Calculated properties

Within DFT (LDA), NiCuO₄ in Amm2 is found to have a heat of formation of -0.66 eV/atom.

Zn₈S₇Se in P3m1 was studied in vdW-DF2, where its conduction-band effective mass equals 0.13 m_0.

Within PET-OMat-S (machine-learned potential), V6PN2 in P-31c is found to have a K0 of 223 GPa.

Within DFT-PBEsol, a sheet of Sb2SeTe2 (+3% biaxial strain in its plane) (remark: doubtful) is found to have an ionization energy of 5.12 eV.

Ba₂ZrTiO₆ in P4/mmm ((001)-plane biaxial strain: +1.5%) was studied in DFT-PBE, where its out-of-plane strain ε⊥ for the (001) orientation equals -0.892 %.

B1 CdSe was studied in RPBE, where its mean magnitude of the group velocity on the Fermi surface equals 3.873 10⁵ m/s.

Within DFT-r2SCAN, Ru₄GeSi₃ in R3 (biaxially strained by -4.5% in the (0001) plane, cell otherwise fixed) is found to have an E(ε) − E(0) of 102.1 meV atom⁻¹ and an average in-plane stress (σxx + σyy)/2 (tensile > 0) of -30.34 GPa.

Within DFT-PBEsol, GaAl2Sb3 in Imm2 (+0.75% uniaxial strain along [010]) is found to have a mh* (harmonic average over directions) of 0.129 m_0, an E(ε) − E(0) of 0.377 meV atom⁻¹ and a uniaxial stress (+ tensile, − compressive) of 0.577 GPa.

FeNiB in Ima2 (biaxially strained by +3.6% in the (001) plane, cell otherwise fixed) was studied in WC, where its magnetic moment equals 0.76 μB/atom.

Within HSE06@PBE, SnGeSi₂O₈ in P3 ((0001)-plane biaxial strain: +2.4%) is found to have a theoretical band gap of 5.32 eV.

cubic SrSnO₃ in Pm3̄m was studied in DFT-PBE, where its GH equals 87.42 GPa, its E_Hill equals 217.5 GPa, its single-crystal elastic constant C11 equals 277.0 GPa, its single-crystal elastic constant C12 equals 73.72 GPa and its single-crystal elastic constant C44 equals 79.03 GPa.

Al3Se2S in Cm was studied in PBE+D3(BJ), where its average volume per atom equals 23.6 A^3/atom.